Compound	Case	Method	Remark	Result
methylated amorphous SiO2 (a model of SiOCH), with 2.8 Si-CH3 and 1.4 OH per nm², carrying the product of O-H* + RuCp2 → O-Ru(C5H5)* + CpH	reaction Ru(C5H5)* + H2 → RuH* + CpH, 1.45 nm² cell	rev-vdW-DF2//r²SCAN+rVV10	not checked against measurements; one patch of a glass that a learned potential made; the slab may have a lower form	reaction energy (from the separated reactants to the adsorbed products) -0.09 eV; reaction energy (from the separated reactants to the separated products) 3.21 eV; desorption energy of the gaseous product 3.29 eV
reaction MoH2Cp2* + O* → MoH2(Cp)* + cyclo[CH(O)CHCHCHCH]* on Mo(110)	-	rev-vdW-DF2	this method puts whole depositions too far uphill	reaction energy (each species adsorbed separately) -0.31 eV
Si(100)-(2×1) with H-Si-Si-H surface dimers (one H per dimer atom)	reaction Si-H* + Si3H8 → Si-SiH2(SiH3)* + SiH4, 1.18 nm² cell	HSE06-D3(BJ)//r²SCAN+rVV10	not checked against measurements	reaction energy (from the separated reactants to the adsorbed products) -0.64 eV; reaction energy (from the separated reactants to the separated products) -0.45 eV; desorption energy of the gaseous product 0.19 eV
CHCHCO(ads) → CHCHC(ads) + O(ads) on the Rh(211) surface	-	rev-vdW-DF2	not checked against measurements	reaction energy (each species adsorbed separately) -0.47 eV
reaction Sc(CH3)Cp2* → ScCp2* + CH3* on Al/Sc-terminated Al3Sc(111)	-	r²SCAN+rVV10//rev-vdW-DF2	this method puts whole depositions too far uphill	reaction energy (each species adsorbed separately) -0.26 eV
splitting of chemisorbed Ru(C₆H₆) into a ruthenium adatom and adsorbed C₆H₆ on Ru(101̄1)	-	RPBE//rev-vdW-DF2	this method puts whole depositions too far uphill	reaction energy (each species adsorbed separately) -0.44 eV
CH₃C(O)CHC(CH₂)O* dissociation into CH₃C(CH)O* and CH₂CO* on Cu(111)	-	r²SCAN+rVV10//rev-vdW-DF2	not checked against measurements	reaction energy (each species adsorbed separately) 1.51 eV
the reaction Ti(CH3CH(CH3)O)3(CH3C(CH3)O)* → Ti(CH3CH(CH3)O)3* + CH3C(CH3)O* on N/Ti-terminated TiN(100)	-	optB88-vdW//rev-vdW-DF2	this method puts whole depositions too far uphill	reaction energy (each species adsorbed separately) 1.28 eV
a-Y₂O₃	reaction Y-O + H2O → Y-OH + H-O of one molecule with one Y-O bond, at one 2.18 Å bond picked as typical, with the attacked Y bonded to 6 O, and the leaving O to 5 Y at angles of 85°, 103°, 118° and 150° to the bond	r²SCAN on r²SCAN+rVV10 geometries	the same calculation in r2SCAN+rVV10 missed its lab check on reaction energies; a learned potential made the glass; other bonds change too; the search is unsure in glasses with a metal; the molecule falls apart with no barrier; the attacked bond doesn't fully break	reaction energy (from the free gas and the empty glass, negative if favourable) -1.19 eV
amorphous HfO2 with 6.7 OH per nm²	reaction O-H* + Hf(MeCp)2Me(OMe) → O-Hf(MeCp)2(OMe)* + CH4 (Hf(MeCp)2Me(OMe) = methoxo(methyl)bis(methylcyclopentadienyl)hafnium) at a full inhibitor layer of butanethiol (bound by BuSH + OH* → C4H9S* + H2O; 3.3 per nm²), 1.19 nm² cell	r²SCAN+rVV10	not checked against measurements; a surface atom is drawn up, over an unknown barrier; one patch of a glass that a learned potential made; the separated products may be too high	reaction energy (from the separated reactants to the separated products) -0.43 eV
reaction TiCpCl3* → TiCpCl2* + Cl* on Si-terminated C54-TiSi2(111)	-	r²SCAN+rVV10//rev-vdW-DF2	this method puts whole depositions too far uphill	reaction energy (each species adsorbed separately) -0.28 eV
fluorinated α-Al₂O₃(0001) with 15.3 F/nm²	ligand transfer F* + AlCl(CH3)2 → Cl* + AlF(CH3)2, which hands Cl to a top Al atom (originally bonded to 3 O and 3 F; already with 2 Cl in place of as many F), 1.37 nm² cell	RPBE//r²SCAN+rVV10	not checked against measurements; a surface atom is also pulled from its site	reaction energy (from the separated reactants to the adsorbed products, before desorption) -0.52 eV
Ti(CH₃NCH₂)* → Ti* + CH₃NCH₂* on the Si/Ti-terminated (0001) surface of Ti₅Si₃	-	RPBE//rev-vdW-DF2	this method puts whole depositions too far uphill; its magnetic state may differ from rev-vdW-DF2's; the program warned about an electronic state	reaction energy (each species adsorbed separately) 0.44 eV
otherwise hydrogen-terminated Si(001) 2x1 surface	reaction Ge2H5* → GeH* + GeH4(g) (elimination from an adsorbed fragment; the group's GeH3 leaves with one of its own H atoms) at the two atoms of one dimer (Ge-Ge2H5 and Ge-H), 2.36 nm² cell	RPBE//r²SCAN+rVV10	not checked against measurements	reaction energy (to the separated products) 1.26 eV; reaction energy (to the adsorbed products, before desorption) 1.45 eV; desorption energy of the gaseous product -0.19 eV
dissociation of adsorbed Al(Me-amd)(C₂H₅) into adsorbed Al(C₂H₅) and adsorbed Me-amd on the Al/Ni-terminated (110) surface of NiAl	Me-amd: N,N'-dimethylacetamidinate	RPBE//rev-vdW-DF2	this method puts whole depositions too far uphill	reaction energy (each species adsorbed separately) 0.25 eV
clean W(110)	reaction [C4H3N]H* + MoCl5 → [C4H3N]MoCl4* + HCl at a full inhibitor layer of pyrrole (bound by pyrrole → C4H4N* + ½ H2; 4.7 per nm²), 1.48 nm² cell	optB88-vdW//r²SCAN+rVV10	not checked against measurements	reaction energy (from the separated reactants to the adsorbed products) -1.12 eV
dissociation step BO(a) → B(a) + O(a) on TiAl(110) (γ phase, Al termination)	-	r²SCAN+rVV10//rev-vdW-DF2	not checked against measurements; the slab's lower magnetic state isn't used	reaction energy (each species adsorbed separately) -0.34 eV
NH₂/NH-terminated amorphous Si₃N₄ (4.3 NH₂/nm², 4.3 NH/nm²)	reaction [C5H7O2]* + HfCl4 → Cl* + [C5H7O2]HfCl3 at a full inhibitor layer of acetylacetone (enol) (bound by Hacac + NH2* → C5H7O2* + NH3; 3.4 per nm²), less one molecule per cell,, 1.16 nm² cell	rev-vdW-DF2//r²SCAN+rVV10	not checked against measurements; its edge-sharing tetrahedra may be unusually reactive; one patch of a glass that a learned potential made; the separated products may be too high; the slab has a lower form	reaction energy (from the separated reactants to the separated products) -0.31 eV
bond-breaking step that turns adsorbed AlClI₂ into adsorbed AlI₂ plus chlorine adatom on Al/Ir-terminated IrAl(110)	-	RPBE//rev-vdW-DF2	this method puts whole depositions too far uphill	reaction energy (each species adsorbed separately) 0.73 eV
the reaction Ta(N(CH3)2)3(NH3)* → Ta(N(CH3)2)3(NH2)* + H* on N-terminated ε-TaN(10-11)	-	RPBE//rev-vdW-DF2	this method puts whole depositions too far uphill	reaction energy (each species adsorbed separately) -1.55 eV
the reaction EtCpH* → (EtCp)* + H* on Ni/Si-terminated NiSi(111)	EtCpH: 1-ethylcyclopentadiene	RPBE//rev-vdW-DF2	not checked against measurements	reaction energy (each species adsorbed separately) -0.47 eV
dissociation step MoO(NH)(OH)Cl(ad) → MoO(NH)Cl(ad) + OH(ad) on β-Mo₂N(001) with mixed Mo/N termination	-	RPBE//rev-vdW-DF2	this method puts whole depositions too far uphill	reaction energy (each species adsorbed separately) 0.84 eV
CHCOH* dissociation into COH* and CH* on Ni(111)	-	r²SCAN+rVV10//rev-vdW-DF2	not checked against measurements	reaction energy (each species adsorbed separately) 0.20 eV
decomposition of surface-bound Ni(PF₃)₄ to surface-bound Ni(PF₃)₃ and PF₃ on silicon-terminated NiSi₂(111)	-	optB88-vdW//rev-vdW-DF2	this method puts whole depositions too far uphill	reaction energy (each species adsorbed separately) -0.10 eV